First-principles data

[PBEsol] VNbO4 (Pmma): net spin moment = 0.3 Bohr magnetons per atom
[WC] (0 1 0)-oriented B27 TiSi surface, d_slab = 3.6 Å: vacuum work function = 4.1 eV
[PBEsol] orthorhombic As1 In1 Mg10 (Amm2): formation energy from the elements = -0.1 eV atom⁻¹
[MACE-MPA-0 (machine-learned potential)] (1 0 0)-oriented tetragonal Al1 In2 Sb3 surface (I-4m2), d_slab = 4.5 Å: surface formation energy = 0.4 J m⁻²
[PW91] BaCaF4 (R-3m): calculated electronic band gap = 6.6 eV
[PBEsol] hexagonal P1 W1 (P-6m2), neutral P monovacancy, 36-atom supercell, P-rich conditions: E_form = 2.9 eV
[r2SCAN] monoclinic Ag1 Al5 (P2/m): average DOS within approximately ±0.2 eV of the Fermi level = 0.340 states/eV per atom
[PBEsol] tetragonal Au1 Hf2 (I4/mmm), Zr replacing Hf, -0.75% biaxial strain in the (001) plane, 1/18 doping: average DOS within approximately ±0.4 eV of the Fermi level = 0.494 states/eV per atom
[PBE] (11-20)-oriented rhombohedral F4 K1 Lu1 surface (R-3m), d_slab = 5.9 Å: CBM depth below vacuum = 2.0 eV
[PBEsol] HfZr4CN4 (R3m): cell parameter a = 3.232 Å, unit-cell parameter c = 39.50 Å
[revPBE] (11-20)-oriented trigonal C2 Pd1 Rb2 surface (P-3m1), d_slab = 5.3 Å: CBM depth below vacuum = 0.7 eV
[r2SCAN+rVV10] tetragonal Ge1 Ni1 Pd1 (P4/nmm), neutral Ni-on-Pd antisite defect, cell size N_atoms = 24: average DOS within approximately ±0.4 eV of the Fermi level = 0.213 states/eV per atom